Simulation summary

PET-MAD-S 1.6 (machine-learned potential) run on Ba1 Ga2 Mg4 Si1 (space group P4/mmm) finished: minimum optical phonon frequency ω_min at the Γ point (imaginary modes negative) = 88.23 cm-1
hybrid DFT (HSE06) run on Si4C3Ge (space group P-43m), at 4 GPa finished: D(E) averaged from about 0.2 eV below to about 0.2 eV above EF = 0.066 states/eV per atom
DFT (r2SCAN) run on ordered MgS0.2Se0.8 (space group Immm), under an applied pressure of 2 GPa finished: unit-cell edge length a = 3.790 angstrom, b-axis lattice constant = 5.364 angstrom, c = 18.96 angstrom, density = 4.044 g/cm3, mean NN distance = 2.657 angstrom, minimum first-shell coordination distance d_min of S = 2.608 angstrom
r²SCAN+D3(BJ) run on tetragonal KN3, -3% [100] uniaxial strain, lateral dimensions fixed finished: strain energy Es = 3.141 meV per atom, uniaxial stress (tension positive) = -1.860 GPa